| compound | space group | case | theory | result |
|---|---|---|---|---|
| O3SnZr | #148 | - | strained cells' stresses (r2SCAN+U+rVV10) | longitudinal modulus, as AMSET was given it 72 GPa |
| Zn4SeS3 | P-43m | - | r2SCAN+rVV10 with the gap of HSE06, with independent particles | highest principal long-wave refractive index 2.33; energy of the single oscillator that stands for its dispersion 6.9 eV |
| Mn5As4 | Cmc21 | (110) surface | r2SCAN | work function 4.80 eV |
| Al2GeN4Zn | #31 | - | r2SCAN | least principal strain coefficient in a field along the polar axis -1.6 pC/N; largest coupling of a shear thickness vibration 3.0 %; largest transverse coefficient e31,f of a clamped film 0.72 C/m²; largest harvesting figure e31,f²/ε 5.9 GPa |
| OSc2 | #141 | temperature: 1600 | PET-MAD | difference between the largest and the smallest expansion along the cell's axes, from 300 K to 1600 K, in dynamics under a universal potential 3.4 10⁻⁶/K |
| CdI6In4 | #128 | - | r2SCAN | formation energy -0.59 eV/atom |
| lithium calcium silicate | #121 | - | r2SCAN+rVV10 | density 3.00 g/cm³; energy above competing phases -26 meV/atom; cohesive energy 5.65 eV/atom |
| brannerite-type MgV2O6 | C2/m | - | r2SCAN+U | density 3.65 g/cm³; energy above competing phases 12 meV/atom |